* In3W4Se11 [P3], (0001) surface: r2SCAN+rVV10 (remark: may be polar) surface energy σ 0.15 J/m^2
* Cd₃Na₁₄Sb₄O₂₀ [#1]: r2SCAN ΔEf -1.71 eV per atom
* NbZrBaRbO₆ [#216]: r2SCAN Eb (hydrogenic donor) 0.3 meV, ε_static (point-charge screening) 222.8
* W₄Al₃N₈ [#194], (0001) face: r2SCAN surface energy σ 1.78 J/m^2
* GeOsSe [Pmn21]: r2SCAN density ρ 10.81 g/cc, energy above the convex hull of competing phases 3 meV atom⁻¹, cohesive energy 5.01 eV per atom
* La₄KAsTe₄ [#166]: r2SCAN γ (most stable face and termination) 0.41 J/m^2, electron work function for the energetically most favorable surface orientation and termination 1.05 eV
* L10 CuNi [#123]: r2SCAN ΔEf 0.08 eV per atom
* In₂Rh [#123]: r2SCAN ΔEf -0.42 eV per atom
* Os₄Ti₃Ge [#229]: PBEsol magnetization M 0.00 μ_B/atom
* Ba3Sr6In2As6Te3 [Aem2]: r2SCAN+rVV10 ΔEf -1.43 eV per atom
* NaMg4Nb4WRu2 [P4/mmm]: r2SCAN density ρ 6.33 g/cc, energy above the convex hull of competing phases 32 meV atom⁻¹, cohesive energy 4.63 eV per atom, D(EF) 0.58 per eV per atom
* Sc₄O₆H₂Se [#166]: vdW-DF-cx atomic volume 11.3 Å³/atom
* CuMn2AlO6 [C2/m]: r2SCAN+U ΔEf -1.99 eV per atom
* PdSe [#84]: r2SCAN ΔEf -0.39 eV per atom
* Cd₄Rb₃CsCl₁₂ [#204], (211) face: r2SCAN+rVV10 surface energy σ 0.43 J/m^2
* Al₃Zr₁₂Mg [#123]: r2SCAN density ρ 5.84 g/cc, energy above the convex hull of competing phases 12 meV atom⁻¹, cohesive energy 5.27 eV per atom, D(EF) 0.83 per eV per atom